compound & space group & case & method & remark & result \\
\hline
RbAu₄In₂ & I4/mcm, no. 140 & - & DFT-r2SCAN & - & DOS near EF (about ±0.4 eV) 0.317 states/eV per atom \\
Hf₄S₂Se₃Te₃ & P3m1, no. 156 & neutral selenium vacancy defect (site 2 of 3), 36 atoms per supercell & PBE+D3(BJ) & - & DOS near EF (about ±0.4 eV) 0.295 states/eV per atom \\
cobalt monoaluminide (CoAl) & P2₁3, no. 198 & - & DFT-PBE & - & DOS near EF (about ±0.4 eV) 0.876 states/eV per atom \\
Nb₄P₄Se₃S & C2, no. 5 & - & DFT-PBEsol & - & DOS near EF (about ±0.4 eV) 0.496 states/eV per atom; NbPSe–NbPS mixing energy (Immm endmembers as reference) 7.415 meV per atom \\
PtNiSi2 & P4mm & - & DFT (LDA) & - & DOS near EF (about ±0.4 eV) 0.281 states/eV per atom \\
Hf6Al2CN & C2/m & - & DFT-r2SCAN & - & DOS near EF (about ±0.4 eV) 0.478 states/eV per atom; highest zone-center phonon frequency of the computed cell 599.8 cm-1; Hf₃AlN–Hf₃AlC mixing energy (Cmcm endmembers as reference) -0.245 meV per atom \\
HfTa3C4 & Pm-3m & B substituting for C (next to 2 Hf and 4 Ta), 1 in 16 & DFT-PBE & doubtful & DOS near EF (about ±0.4 eV) 0.301 states/eV per atom \\
Na5Cd2As3 & I4/mmm & neutral Na interstitial, 30-atom cell & DFT-PBEsol & - & DOS near EF (about ±0.4 eV) 0.136 states/eV per atom \\
Li₂Mg₄PtNi & R3̄m, no. 166 & - & r²SCAN+rVV10 & - & DOS near EF (about ±0.4 eV) 0.387 states/eV per atom \\
Mg₂Cu₃Zn & R3̄m, no. 166 & indium atom occupying a zinc lattice site, substitution level 1/4 & rev-vdW-DF2 & doubtful & DOS near EF (about ±0.4 eV) 0.374 states/eV per atom \\
SrAuSi₃ & I4mm, no. 107 & cadmium atom occupying a gold lattice site, at a (001) biaxial strain of +0.75% (ordered structure's axes), site fraction 1/9 & WC & - & DOS near EF (about ±0.4 eV) 0.250 states/eV per atom \\
SrAlSi & P6̄m2, no. 187 & - & DFT-PBE & - & DOS near EF (about ±0.4 eV) 0.363 states/eV per atom \\
Ru₂Si & Pnma, no. 62 & neutral ruthenium vacancy defect (site 2 of 2), 24 atoms per supercell & PW91 & - & DOS near EF (about ±0.4 eV) 0.856 states/eV per atom \\
HfNbCN & R3m, no. 160 & neutral niobium antisite on the hafnium site, 28 atoms per supercell & DFT (LDA) & - & DOS near EF (about ±0.4 eV) 0.323 states/eV per atom \\
Ni4FeRu3 & R-3m & Co substituting for Ni (next to 6 Ni and 6 Ru), 25% Co & DFT-PBE & - & DOS near EF (about ±0.4 eV) 1.365 states/eV per atom; spin polarisation near the Fermi level -15.53 %; net spin magnetic moment per cell 5.845 μ_B; maximum local spin moment 2.648 μ_B \\
LiBe2PbGe & P4/nmm & As substituting for Ge, 1 in 6 & WC & - & DOS near EF (about ±0.4 eV) 0.194 states/eV per atom \\
cobalt triphosphide (CoP₃) & Im3̄, no. 204 & tellurium atom occupying a phosphorus lattice site, 4.17% Te substitution & DFT (LDA) & doubtful & DOS near EF (about ±0.4 eV) 0.169 states/eV per atom \\
Ti₃Co₃GeSi₂ & P6̄2m, no. 189 & arsenic atom occupying a silicon lattice site, 25% As substitution & DFT (LDA) & - & DOS near EF (about ±0.4 eV) 0.748 states/eV per atom \\
Fe₃Sn & Fm3̄m, no. 225 & indium atom occupying a tin lattice site, substitution level 1/8 & DFT-PBEsol & - & DOS near EF (about ±0.4 eV) 0.898 states/eV per atom; spin polarisation near the Fermi level -39.03 %; net spin magnetic moment per cell 50.03 μ_B; maximum local spin moment 2.545 μ_B \\
Hf₆Zr₈ON₁₃ & P1̄, no. 2 & - & DFT-PBEsol & - & DOS near EF (about ±0.4 eV) 0.311 states/eV per atom \\
MoNiP & P-62m & neutral Mo vacancy, 27-atom cell & r²SCAN+SOC & - & DOS near EF (about ±0.4 eV) 0.555 states/eV per atom \\
Nb5C2N3 & P-6m2 & - & DFT-PBEsol & - & DOS near EF (about ±0.4 eV) 0.418 states/eV per atom; GH 183.2 GPa; isotropic Young's modulus in the Voigt–Reuss–Hill (VRH) scheme 460.2 GPa; stiffness matrix element C11 555.1 GPa; stiffness matrix element C12 204.7 GPa; stiffness matrix element C13 130.9 GPa \\
VWCrN₃ & P3m1, no. 156 & carbon atom occupying a nitrogen lattice site (next to 3 Cr and 3 W), 16.7% C substitution & optB88-vdW & - & DOS near EF (about ±0.4 eV) 0.554 states/eV per atom \\
GaAlNP & Pmm2 & O substituting for P, 25% O & DFT-r2SCAN & - & DOS near EF (about ±0.4 eV) 0.111 states/eV per atom \\